When a (110) slab of tantalum oxide Ta2O5 (#65) (3.7 Å film) is calculated with PBEsol, the mean distance to the closest neighbouring atom is 1.888 Å, the distance between the top and bottom atomic planes of the slab is 2.334 Å and the shortest nearest-neighbor distance is 1.822 Å.
We ran PBEsol on a (110) slab of full-Heusler FeCo2In (8.3 Å film) and found that its mean distance to the closest neighbouring atom is 2.435 Å, its distance between the top and bottom atomic planes of the slab is 7.077 Å and its shortest nearest-neighbor distance is 2.364 Å.
When a (010) slab of Ti-Ta-Co-Al compound TiTaCoAl3 (#38) (5.6 Å film) is calculated with PBEsol, the mean distance to the closest neighbouring atom is 2.553 Å, the distance between the top and bottom atomic planes of the slab is 4.128 Å and the shortest nearest-neighbor distance is 2.393 Å.
We ran PBE on a (11-20) slab of magnesium antimonide Mg2Sb3 (#164) (9.6 Å film) and found that its mean distance to the closest neighbouring atom is 2.870 Å, its distance between the top and bottom atomic planes of the slab is 7.078 Å and its shortest nearest-neighbor distance is 2.803 Å.
When a (10-11) slab of Cu-Al compound Cu2Al3 (#166) (7.3 Å film) is calculated with PBE, the mean distance to the closest neighbouring atom is 2.517 Å, the distance between the top and bottom atomic planes of the slab is 6.130 Å and the shortest nearest-neighbor distance is 2.451 Å.
When a (101) slab of ThCr2Si2-type LaNi2As2 (3.8 Å film) is calculated with r2SCAN, the mean distance to the closest neighbouring atom is 2.397 Å, the distance between the top and bottom atomic planes of the slab is 2.805 Å and the shortest nearest-neighbor distance is 2.293 Å.
We ran r2SCAN on a (001) slab of TiO2-II (7.3 Å film) and found that its mean distance to the closest neighbouring atom is 1.856 Å, its distance between the top and bottom atomic planes of the slab is 6.430 Å and its shortest nearest-neighbor distance is 1.797 Å.
We ran PBEsol on a (010) slab of SiGe2N4 (#11) (7.6 Å film) and found that its mean distance to the closest neighbouring atom is 1.741 Å, its distance between the top and bottom atomic planes of the slab is 6.666 Å and its shortest nearest-neighbor distance is 1.623 Å.
When a (010) slab of ordered Hf0.5Ti0.5S2 (#7) (18.6 Å film) is calculated with PBE, the mean distance to the closest neighbouring atom is 2.413 Å, the distance between the top and bottom atomic planes of the slab is 18.30 Å and the shortest nearest-neighbor distance is 2.304 Å.
When a (100) slab of lithium phosphide LiP5 (#33) (5.3 Å film) is calculated with PBE, the mean distance to the closest neighbouring atom is 2.274 Å, the distance between the top and bottom atomic planes of the slab is 3.804 Å and the shortest nearest-neighbor distance is 2.206 Å.
When a (100) slab of tantalum arsenide TaAs2 (#12) (16.2 Å film) is calculated with r2SCAN, the mean distance to the closest neighbouring atom is 2.603 Å, the distance between the top and bottom atomic planes of the slab is 14.87 Å and the shortest nearest-neighbor distance is 2.449 Å.
We ran PBE on a (311) slab of W (#229) (5.8 Å film) and found that its mean distance to the closest neighbouring atom is 2.602 Å, its distance between the top and bottom atomic planes of the slab is 4.885 Å and its shortest nearest-neighbor distance is 2.577 Å.
We ran PBEsol on the (0001) surface of hcp Cu (P63/mmc) (6.2 Å film) and found that its mean distance to the closest neighbouring atom is 2.512 Å, its distance between the top and bottom atomic planes of the slab is 4.086 Å and its shortest nearest-neighbor distance is 2.512 Å.
We ran r2SCAN on the (11-20) surface of In2GaAl2As5 (R3m) (8.3 Å film) and found that its mean distance to the closest neighbouring atom is 2.489 Å, its distance between the top and bottom atomic planes of the slab is 7.173 Å and its shortest nearest-neighbor distance is 2.417 Å.
When a (010) slab of ruthenium phosphide Ru2P (#62) (3.8 Å film) is calculated with PBEsol, the mean distance to the closest neighbouring atom is 2.325 Å, the distance between the top and bottom atomic planes of the slab is 1.927 Å and the shortest nearest-neighbor distance is 2.317 Å.
We ran PBEsol on a (100) slab of BaSrTiSnO6 (#82) (11.3 Å film) and found that its mean distance to the closest neighbouring atom is 2.060 Å, its distance between the top and bottom atomic planes of the slab is 10.83 Å and its shortest nearest-neighbor distance is 1.753 Å.
When the (11-20) surface of In3Al2P3As2 (R3m) (4.1 Å film) is calculated with PBE, the mean distance to the closest neighbouring atom is 2.442 Å, the distance between the top and bottom atomic planes of the slab is 2.970 Å and the shortest nearest-neighbor distance is 2.307 Å.
When a (110) slab of ThSi2-type BaGe2 (6.7 Å film) is calculated with PBEsol, the mean distance to the closest neighbouring atom is 2.748 Å, the distance between the top and bottom atomic planes of the slab is 4.970 Å and the shortest nearest-neighbor distance is 2.388 Å.
We ran PBEsol on the (100) surface of GaAl4P5 (I-4) (8.6 Å film) and found that its mean distance to the closest neighbouring atom is 2.316 Å, its distance between the top and bottom atomic planes of the slab is 7.883 Å and its shortest nearest-neighbor distance is 2.293 Å.
We ran PBEsol on the (100) surface of CaAgNiP2 (I-4m2) (6.1 Å film) and found that its mean distance to the closest neighbouring atom is 2.440 Å, its distance between the top and bottom atomic planes of the slab is 4.436 Å and its shortest nearest-neighbor distance is 2.217 Å.
We ran PBE on the (11-20) surface of Li2IrReO6 (R-3) (7.7 Å film) and found that its mean distance to the closest neighbouring atom is 1.886 Å, its distance between the top and bottom atomic planes of the slab is 7.805 Å and its shortest nearest-neighbor distance is 1.742 Å.
We ran PBE+D3(BJ) on a two-dimensional crystal of 3R-MoSe2 (3 layers) and found that its mean distance to the closest neighbouring atom is 2.527 Å, its out-of-plane distance between the outermost atoms is 16.05 Å and its mean layer spacing is 6.349 Å.
We ran PBEsol on the (110) surface of Ni3Cu2 (I4/mmm) (5.2 Å film) and found that its mean distance to the closest neighbouring atom is 2.427 Å, its distance between the top and bottom atomic planes of the slab is 3.512 Å and its shortest nearest-neighbor distance is 2.390 Å.
We ran PBEsol on the (001) surface of BaSi (Cmcm) (22.5 Å film) and found that its mean distance to the closest neighbouring atom is 2.886 Å, its distance between the top and bottom atomic planes of the slab is 21.09 Å and its shortest nearest-neighbor distance is 2.376 Å.
We ran PBE on a (010) slab of PbSiGe2 (#8) (10.5 Å film) and found that its mean distance to the closest neighbouring atom is 2.520 Å, its distance between the top and bottom atomic planes of the slab is 9.426 Å and its shortest nearest-neighbor distance is 2.398 Å.
When a (11-20) slab of L11 CuNi (8.7 Å film) is calculated with PBEsol, the mean distance to the closest neighbouring atom is 2.410 Å, the distance between the top and bottom atomic planes of the slab is 7.404 Å and the shortest nearest-neighbor distance is 2.348 Å.
When the (001) surface of rock-salt HfN (Fm-3m) (9.1 Å film) is calculated with PBE, the mean distance to the closest neighbouring atom is 2.196 Å, the distance between the top and bottom atomic planes of the slab is 6.892 Å and the shortest nearest-neighbor distance is 2.121 Å.
When a two-dimensional crystal of ordered MgBr0.5Cl1.5 (#12) (2 layers) is calculated with PBE+D3(BJ), the mean distance to the closest neighbouring atom is 2.535 Å, the out-of-plane distance between the outermost atoms is 9.257 Å and the mean layer spacing is 6.057 Å.
We ran r2SCAN on a (11-20) slab of Sn3Se2Te (#164) (4.4 Å film) and found that its mean distance to the closest neighbouring atom is 2.785 Å, its distance between the top and bottom atomic planes of the slab is 2.245 Å and its shortest nearest-neighbor distance is 2.746 Å.
When a (0001) slab of α-quartz GeO2 (9.4 Å film) is calculated with LDA, the mean distance to the closest neighbouring atom is 1.732 Å, the distance between the top and bottom atomic planes of the slab is 7.265 Å and the shortest nearest-neighbor distance is 1.711 Å.
We ran PBE on the (100) surface of VMoPt4 (C2/m) (12.6 Å film) and found that its mean distance to the closest neighbouring atom is 2.703 Å, its distance between the top and bottom atomic planes of the slab is 11.00 Å and its shortest nearest-neighbor distance is 2.675 Å.
When a (110) slab of niobium phosphide NbP (#109) (4.7 Å film) is calculated with PBEsol, the mean distance to the closest neighbouring atom is 2.484 Å, the distance between the top and bottom atomic planes of the slab is 3.775 Å and the shortest nearest-neighbor distance is 2.451 Å.